{"formula": "strontium iodide (SrI2)", "sg": "No. 225", "xc": "PW91", "shear modulus (Hill average) [GPa]": 7.63, "Young's modulus (Hill average) [GPa]": 20.71, "elastic constant C11 [GPa]": 50.93, "elastic constant C12 [GPa]": 10.86, "elastic constant C44 [GPa]": 3.46}
{"formula": "MgY4ScIr2", "sg": "No. 166", "xc": "PET-OMat-S (machine-learned potential)", "shear modulus (Hill average) [GPa]": 23.05, "Young's modulus (Hill average) [GPa]": 62.84, "elastic constant C11 [GPa]": 109.8, "elastic constant C12 [GPa]": 64.23, "elastic constant C13 [GPa]": 59.21, "elastic constant C33 [GPa]": 103.8}